First-principles data

compound & symmetry & case & method & remark & mh* (harmonic average over directions) [m_0] \\
\hline
AgLiP2S6 & C2, monoclinic & (010) in-plane biaxial strain of -1% & GLLB-SC & doubtful & 1.018 \\
Br7ClTaY & P1, triclinic & (100) in-plane biaxial strain of -1.2% & PBE+D3(BJ) & doubtful & 2.068 \\
Li2PdSe2 & Immm, orthorhombic & - & DFT (PBE) & doubtful & 1.200 \\
Al2F9In & P4/mmm, tetragonal & at p = 1.5 GPa & DFT (PBEsol) & - & 2.781 \\